At the HSE06 at r²SCAN's lattice level, H at an interstitial site (Hᵢ) in sapphire (Al₂O₃) (charge -1, S6 symmetry, local vibrational mode: the 2nd highest of 2, a bend or wag of H across its bonds to Al and Al, 2-fold degenerate) shows a harmonic vibrational wavenumber of 1372 cm-1.
At the LAK on r²SCAN geometries level, an O atom (bonded to 2 In and 2 Zn; 3.26 Å from the defect) at an O vacancy (charge +2; the missing O was bonded to 3 In and 1 Ga; nearest metals Ga at 1.6 Å, In at 2.1 Å, In at 2.5 Å, In at 2.8 Å and In at 3.3 Å) in amorphous In-Ga-Zn-O (In:Ga:Zn = 4:1:1) (remark: such values missed their lab check; a learned potential made the glass) shows a ¹⁷O C_Q of -2.07 MHz.
At the r2SCAN level, an Ir substitutional (Ir_{Ge}) in diamond-cubic Ge (net spin moment: 0 μB for charge +1, 1 μB for charge 0) (remark: such values missed their lab check) shows an emission linewidth at 0 K for electron capture by the +1 charge state of 0.05 eV and a spectral width of the emission at T = 0 K (h⁺ capture, initial q = 0) of 0.05 eV.
According to ωB97M-V//ωB97X-D3(BJ), the gas-phase dissociation AlH(SMe)⁺ → Al(SMe) + H⁺ (remark: not checked against measurements) has a fragmentation energy at 0 K of 8.31 eV.